Computed values

With rev-vdW-DF2, we obtain for the (100) surface of SrCaZnP2 in Cmc21 (8.2 Å film) a computed energy gap of 0.70 eV.

Calculations on a Ru₄NiAl₅(101) slab in P4/mmm (11.7 Å slab) with BEEF-vdW yield a computed energy gap of 0.00 eV.

With PBEsol, we obtain for an YbAu₂(110) slab in I4/mmm (10.3 Å slab) a computed energy gap of 0.00 eV.

Calculations on the (10-10) surface of La3Pd6Zn2Al in P-3m1 (9.8 Å film) with HSEsol yield a computed energy gap of 0.00 eV.

Calculations on a Sc₄HfN₄(101̄1) slab in R3̄m (8.2 Å slab) with PBEsol yield a computed energy gap of 0.00 eV.

Calculations on Hf₆AlN in R3̄ with r²SCAN-L yield a computed energy gap of 0.00 eV.

Calculations on an atomically thin sheet of YbOBr in P4/nmm (1 layer thick) with optB86b-vdW (remark: 4f levels left out) yield a computed energy gap of 4.49 eV.

Calculations on FeGe₃ in P1̄ with PBEsol yield a computed energy gap of 0.00 eV.

Calculations on a VPd(110) slab in P4/mmm (3.8 Å slab) with HSE06 yield a computed energy gap of 0.00 eV.

Calculations on the (11-20) surface of HfTaCN in P3m1 (7.7 Å film) with PBEsol yield a computed energy gap of 0.00 eV.

Calculations on tetragonal Rh₂CoSb with PBEsol+DMFT yield a computed energy gap of 0.00 eV.

With r2SCAN, we obtain for a thin film exposing the (100) face of PdAu (approximately 9 Å in thickness, {0001}-oriented in the parent hexagonal frame, mercury in place of the outermost gold) a computed energy gap of 0.00 eV.